First-principles data

Q: What does r2SCAN give for Mg3PdBi in P21/m?
A: The heat of formation is -0.4 eV atom⁻¹.

Task: estimate the r2SCAN result for triclinic PdAg2Zn9 in P-1.
Answer: heat of formation -0.1 eV atom⁻¹

Task: estimate the r2SCAN result for trigonal Ba9Pb3N2 in P-3m1.
Answer: heat of formation -0.7 eV atom⁻¹

Q: What does r2SCAN give for tetragonal Cs3O(NO2) in I4cm?
A: The heat of formation is -1.0 eV atom⁻¹.

Task: estimate the r²SCAN+rVV10 result for CaC2O4·H2O in P21/c.
Answer: heat of formation -1.7 eV atom⁻¹

Q: What does r²SCAN+rVV10 give for monoclinic SrCa2SnS4 in P2/m?
A: The heat of formation is -1.9 eV atom⁻¹.

Task: estimate the r²SCAN+rVV10 result for monoclinic KCuScSe3 in P2_1/m.
Answer: heat of formation -1.3 eV atom⁻¹

Task: estimate the r²SCAN+rVV10 result for rhombohedral ordered Ba0.25Ca0.75Br2 in R-3m.
Answer: heat of formation -2.3 eV atom⁻¹

Q: What does r2SCAN give for La2NiGa3 in Fmmm?
A: The heat of formation is -0.6 eV atom⁻¹.

Task: estimate the r2SCAN result for orthorhombic Ti3Mo2Zn in Cmmm.
Answer: heat of formation -0.2 eV atom⁻¹

Task: estimate the r²SCAN+U result for tetragonal Fr4PuO5 in I4.
Answer: heat of formation -2.0 eV atom⁻¹

Task: estimate the r²SCAN+rVV10 result for tetragonal La8Bi5Te in I-4.
Answer: heat of formation -1.2 eV atom⁻¹

Task: estimate the r2SCAN result for orthorhombic Zr3Pt3ZnAl2 in Amm2.
Answer: heat of formation -1.1 eV atom⁻¹

Task: estimate the r2SCAN result for hexagonal TiRhSn in P6_3/mmc.
Answer: heat of formation -0.6 eV atom⁻¹

Q: What does r²SCAN+rVV10 give for monoclinic C15H22N2 in P2_1?
A: The heat of formation is -0.1 eV atom⁻¹.

Q: What does r2SCAN give for orthorhombic EuMgSi in Pnma?
A: The heat of formation is -0.5 eV atom⁻¹.

Task: estimate the r²SCAN+rVV10 result for Rb3Ge2Br5Cl2 in I4/mmm.
Answer: heat of formation -1.4 eV atom⁻¹

Task: estimate the r2SCAN result for orthorhombic In2TeO6 in Pnnm.
Answer: heat of formation -1.5 eV atom⁻¹

Task: estimate the r²SCAN+rVV10 result for trigonal AcPtBr in P-3m1.
Answer: heat of formation -1.6 eV atom⁻¹

Task: estimate the r2SCAN result for orthorhombic Zr3CP in Cmcm.
Answer: heat of formation -1.2 eV atom⁻¹

Q: What does r2SCAN give for TbErCu2O4 in P-3m1?
A: The heat of formation is -2.6 eV atom⁻¹.

Q: What does r2SCAN give for orthorhombic ScTi2 in Cmcm?
A: The heat of formation is 0.1 eV atom⁻¹.

Task: estimate the r²SCAN+U result for trigonal LiCrSnCl6 in P-31c.
Answer: heat of formation -1.4 eV atom⁻¹

Task: estimate the r²SCAN+rVV10 result for monoclinic Cs2NpO2Se2 in C2/m.
Answer: heat of formation -2.2 eV atom⁻¹